First-principles data

Q: What does r2SCAN give for the (100) surface plane of F5SnW (C2/c) (8.4 Å thin film)?
A: The calculated energy band gap is 0.00 eV.

Task: estimate the HSE06 result for the (0001) surface plane of Al3Ir (P63/mmc) (7.7 Å thin film).
Answer: vacuum work function 3.35 eV

Q: What does PBEsol give for AgAl7 (R-3m)?
A: The density of electronic states g(E) within roughly 0.2 eV on either side of the Fermi level is 0.389 states/eV per atom, the Voigt–Reuss–Hill shear modulus is 33.27 GPa, the E_Hill is 88.70 GPa, the elastic stiffness c11 is 126.3 GPa, the elastic stiffness c12 is 65.43 GPa and the elastic stiffness c13 is 70.21 GPa.

Q: What does MACE-MPA-0 (machine-learned potential) give for Sn substituting for Zr in ZrO2 (P42/nmc) (1 in 16)?
A: The substitution energy E_sub is 5.29 eV.

Task: estimate the optB86b-vdW result for the point defect Co_Ru in Hf2RuSi2 (C2/m) (site fraction 1/6) (remark: doubtful: it includes the strain energy of another functional's geometry).
Answer: substitution energy E_sub 0.06 eV

Q: What does HSE06 give for a film with its surfaces parallel to the (010) planes of AgAu5Sc6 (slab thickness ca. 7 Å, Miller indices {110} in the underlying cubic lattice, Cu substitution at the outermost Au positions)?
A: The vacuum work function is 3.34 eV.

Task: estimate the vdW-DF3-opt2 result for Ba3Ca (P-6m2).
Answer: calculated energy band gap 0.00 eV

Task: estimate the r2SCAN result for the neutral point defect Mg_Sn in Au4Mg2Sn (C2/m) (42 atoms per supercell, pure elements as reference).
Answer: energy of formation -1.32 eV